Computed values

Pt2Mo-type VNi2 in Immm, ion: Ni, by: vacancy, directions: 1 by a search for hops corrected in HSE06 (with a learned potential, which alone relaxed some or all structures) → Em(V_Ni) along the lowest-barrier path (HSE06) 1.11 eV